Computed values

amorphous multicomponent oxide with In, Ga and Zn cations in a mole ratio of 1:1:4, O atom (of a hydroxyl; neighbours Ga at 1.99 Å (which has 5 O), Zn at 2.01 Å (4 O), Zn at 2.18 Å (5 O); H at 0.979 Å; 0.98 Å from the defect) at interstitial H (charge +1; as a hydroxyl; nearest metals Zn at 2.4 Å, Ga at 2.5 Å, Zn at 2.7 Å, Zn at 2.7 Å and Zn at 2.7 Å) by LAK with a full core hole on r2SCAN geometries (remark: such values missed their lab check; a learned potential made the glass; includes a lasting rearrangement of the glass) -> shift of the onset of the O K-edge absorption (relative to the same atom without the defect) 1.63 eV, shift of the centroid of the O K-edge absorption (relative to the same atom without the defect) 1.16 eV
beta-Si3N4 (space group P63/m), H on N's site, 2c (on the threefold axis) N site, neutral, H relaxed off the site, 1e20 defects/cm³ by r2SCAN + T-matrix and Boltzmann transport (remark: this method missed its lab check; this method makes the pure crystal's conductivity far too high; rough, as an atom is too loosely held to be harmonic) -> mean phonon-defect scattering rate from the force-constant change alone (2 THz) 11 ns⁻¹, mean phonon-defect scattering rate from the force-constant change alone (3 THz) 270 ns⁻¹, mean phonon-defect scattering rate from the force-constant change alone (4 THz) 190 ns⁻¹, mean phonon-defect scattering rate from the force-constant change alone (6 THz) 93 ns⁻¹, mean phonon-defect scattering rate from the force-constant change alone (8 THz) 110 ns⁻¹, mean phonon-defect scattering rate from the force-constant change alone (12 THz) 90 ns⁻¹
stepped Si(001)-(2×1) with rebonded SB steps, H-terminated except at the reaction site, reaction SiH2(g) → SiH2* (addition to dangling bonds; the Si atom bridges the two sites) at two neighbouring rebonded atoms at a step's foot (bare Si and bare Si), 4.73 nm² supercell by r2SCAN+rVV10 (remark: not checked against measurements; a structure isn't fully relaxed) -> reaction energy (from the separated reactants to the product) -4.07 eV
an interstitial O2 molecule in amorphous Ga2O3, charge -1, as a superoxide ion, with O bonded to Ga at 1.91 Å, and O bonded to Ga at 2.13 Å by DFT (r2SCAN) (remark: a learned potential made the glass) -> O-O bond length 1.322 Å, highest harmonic wavenumber of the defect's atoms, with the host held 1169 cm-1, mean Bader charge of that O -0.36 e
hydrogenated amorphous silicon carbon nitride (SiCN:H) with 39 at.% H (model composition Si36N22C28H54), reaction Si-N + H2 → Si-H + H-N of one molecule with one Si-N bond, N bound to 3 Si is displaced from Si with 1 N and 3 C ligands, at a single representative 1.77 Å bond forming Si–N–Si angles of 113° and 119° by transition-state theory on r2SCAN+rVV10 (remark: not checked against measurements; the glass is a bond-switching model; the highest of 2 saddles; no tunnelling or back reaction) -> log10 of the prefactor in s⁻¹ (including the zero-point term, 900 °C) 8.9
m-phase HfO2(001) on an amorphous SiO2 layer, Hf atom (bonded to 6 O at 2.04 to 2.30 Å and 1 H at 2.07 Å; bonded to the added H; 1.4 Å into the monoclinic HfO2 from the interface) at an O vacancy with added 2 H (charge +2; 0.9 Å into the monoclinic HfO2 from the interface) in a stack by HSE06 ΔSCF (remark: atoms' shifts narrowly missed their lab check; one small model of the interface; the frozen core made Hf's shifts 21% too large in test molecules) -> core-level Hf 4f binding-energy shift (relative to the mean line inside the monoclinic HfO2 without the defect) 1.50 eV
hydroxylated m-ZrO2(-111) surface (4.5 bridging OH/nm²), reaction Mo(CO)6 → Mo(CO)5* + CO, surface cell area 1.33 nm² by HSE06-D3(BJ)//r2SCAN+rVV10 (remark: not checked against measurements) -> reaction energy (from the separated reactants to the adsorbed products) -0.48 eV, reaction energy (from the separated reactants to the separated products) -0.28 eV, desorption energy of the gaseous product 0.20 eV
bare Rh(111), N atom (bonded to 2 C and Sn; one of 2 alike) of intact adsorbed Sn(NMe2)4, coverage 1.01 per nm² by PBEsol ΔSCF on r2SCAN+rVV10 geometries (remark: not checked against measurements; partly dissociated, with a bond stretched by over 18%; at best metastable, as a reacted form is lower) -> core-level N 1s binding-energy shift (relative to N bonded to 2 C and Sn in gaseous Sn(NMe2)4, after adding the adsorbate-free surface's work function) -0.93 eV
a-Al2O3 with a surface OH coverage of 7.2 per nm², reaction nPrCOOH → C4H7O2* + H* (by O-H scission; nPrCOOH = butanoic acid), surface cell area 1.11 nm² by rev-vdW-DF2//r2SCAN+rVV10 (remark: r2SCAN+rVV10 missed its lab check on barriers; one patch of a glass that a learned potential made; the slab has a lower form) -> activation barrier (from the adsorbed state) 0.31 eV, transition-state energy (relative to the separated reactants) -1.09 eV
amorphous In-Ga-Zn oxide (In:Ga:Zn = 1:4:1), O atom (bonded to 3 Ga; 2.96 Å from the defect) at an O vacancy (charge 0; the missing O was bonded to 3 Ga; nearest metals Ga at 1.4 Å, Ga at 1.6 Å, Ga at 2.1 Å, Ga at 2.8 Å and Ga at 3.4 Å) by DFT (r2SCAN) (remark: not checked against measurements; a learned potential made the glass; with the core hole its sign may differ) -> initial-state O 1s binding-energy shift (relative to its element's mean in the defect-free film) 0.22 eV, initial-state O 1s binding-energy shift (relative to the same atom without the defect) 0.00 eV
gaseous ZrCl3(NC4H8), name: trichloro(pyrrolidino)zirconium by PBE0-D3(BJ)//ωB97X-D3(BJ) (remark: not checked against measurements) -> vertical ionization energy 8.89 eV, adiabatic ionization energy 8.09 eV, vertical electron affinity 0.45 eV, adiabatic electron affinity 1.00 eV, anion vertical detachment energy 1.61 eV
SiClN(CH3)2(ads) → SiN(CH3)2(ads) + Cl(ads) on Si-terminated RhSi(011) (MnP type, axes b < a < c) by r2SCAN+rVV10//rev-vdW-DF2 (remark: not checked against measurements) -> reaction energy (each species adsorbed separately) 0.45 eV
gas-phase dissociative ionization e⁻ + MgCl(SMe) → Mg(SMe)⁺ + Cl + 2 e⁻ by ωB97M-V//ωB97X-D3(BJ) (remark: not checked against measurements) -> thermochemical threshold energy at 0 K 11.81 eV
SiH3/C54-TiSi2(001) adsorption system with a bare substrate, molecular adsorption, coverage 0.64 nm⁻² by r2SCAN+rVV10 (remark: the thin slab distorts; the surface is metastable, as it has a lower form) -> shortest bond from adsorbate Si to surface Ti 2.89 Å, shortest bond from adsorbate Si to surface Si 2.33 Å, shortest bond from adsorbate H to surface Ti 1.85 Å, largest change in Si-H bond length on adsorption 0.244 Å
amorphous multicomponent oxide with In, Ga and Zn cations in a mole ratio of 2:1:1, O atom (bonded to 2 In and 2 Zn; 3.17 Å from the defect) at an O vacancy holding one H (charge +1; as H on metal; the missing O was bonded to 2 In and 2 Zn; nearest metals Zn at 2.0 Å, In at 2.2 Å, In at 2.2 Å, Zn at 2.5 Å and Zn at 3.5 Å) by LAK on r2SCAN geometries (remark: such values missed their lab check; a learned potential made the glass) -> quadrupole coupling C_Q of ¹⁷O 1.12 MHz
the second transition state in the aqueous cleavage of the Si-O bond of Si(OH)2-O in the ring Si(OH)2O(SiH2O)3 (a cluster model of SiO2) by H3PO4, 3 further explicit waters, etchant at 1 mol/L, associative path; at this point: H transfer by ωB97M-V/SMD//B3LYP-D4 -> Si-O Wiberg bond order (bond to the leaving group) 0.43, intrinsic atomic orbital charge on the central Si 1.86 e, intrinsic atomic orbital charge on the leaving O -0.91 e
Mo (molybdenum) (space group #229), sodium impurity atoms dissolved by RPBE on r2SCAN geometries (remark: the same calculation in r2SCAN missed its lab check on differences between solutes) -> equilibrium activation energy of diffusion by vacancies, from its most stable site 3.71 eV
splitting of chemisorbed Al(CH3)2Cl into adsorbed Al(CH3)2 and a chlorine adatom on Al-terminated Al3Ta(110) by r2SCAN+rVV10//rev-vdW-DF2 (remark: this method puts whole depositions too far uphill) -> reaction energy (each species adsorbed separately) 0.54 eV
TiP-type zirconium monoarsenide, cell and coordinates from the r²SCAN meta-GGA by PBEsol + Boltzmann transport with a constant mean free path (remark: not checked against measurements) -> transverse orbital magnetoresistance Δρ/ρ (averaged over three axes, with field times mean free path at 100 T nm) 4.1 %, transverse orbital magnetoresistance Δρ/ρ (averaged over three axes, with field times mean free path at 1000 T nm) 100 %, longitudinal orbital magnetoresistance Δρ/ρ (averaged over three axes, with field times mean free path at 100 T nm) 2.3 %, longitudinal orbital magnetoresistance Δρ/ρ (averaged over three axes, with field times mean free path at 1000 T nm) 36 %
the reaction N(CH3)2* + O* → CH3NCH2* + OH* on Cu(111) by rev-vdW-DF2 (remark: this method missed its lab check) -> activation barrier from the separately adsorbed reactants 0.78 eV
amorphous InGaZnO4 of low density (4.75 g/cm³), O atom (of a hydroxyl; neighbours Ga at 1.96 Å (which has 4 O), In at 2.20 Å (6 O), In at 2.49 Å (6 O); H at 0.982 Å; 0.98 Å from the defect) at interstitial H (charge +1; as a hydroxyl; nearest metals Zn at 2.4 Å, Ga at 2.5 Å, Ga at 2.6 Å, In at 2.8 Å and In at 3.0 Å) by HSE06 ΔSCF on r2SCAN geometries (remark: a learned potential made the glass; includes a lasting rearrangement of the glass; without the cell's charged background, about 0.2 eV higher per unit of positive charge) -> core-level O 1s binding-energy shift (relative to its element's mean in the defect-free film) 1.81 eV
polar orthorhombic (Pca21) HfO2 with Y on 12.5% of the cation sites and F on 6.25% of the anion sites, fully relaxed, single Hf28Y4O60F4 SQS by DFT (LDA) (remark: not checked against measurements) -> lattice constant a 5.207 Å, lattice constant b 5.021 Å, lattice constant c 5.053 Å
AlN (aluminium nitride), substitutional Pt impurity at the Al site (Pt_{Al}), q = -3, with off-site relaxation of the platinum atom by PBEsol (partly with r2SCAN force constants) + T-matrix (remark: not checked against measurements; the defect's scattering is probably a little low; a weak resonance can come from the cell's size) -> resonant phonon-scattering frequency 1.8 THz
clean (010)-oriented NiSi surface (Pnma convention, b shorter than a and c), surface Si atom (bonded to 4 Ni and Si, and to N of the adsorbate; 0.1 Å above the adsorbate-free surface's top heavy atom) beside intact adsorbed SiH(NMe2)3, surface concentration Γ = 0.89 nm⁻² by r2SCAN ΔSCF on r2SCAN+rVV10 geometries (remark: its lab check passed, but had no case like this; the thin slab distorts; the surface is metastable, as it has a lower form; at best metastable, as a reacted form is lower) -> core-level Si 2p3/2 binding energy (from the Fermi level, calibrated to one measured line) 100.07 eV, core-level Si 2p3/2 binding-energy shift (relative to the substrate's own line) 0.50 eV, initial-state part of the Si 2p3/2 shift (relative to the substrate's own line) 0.39 eV, final-state (screening) part of the Si 2p3/2 shift (relative to the substrate's own line) 0.11 eV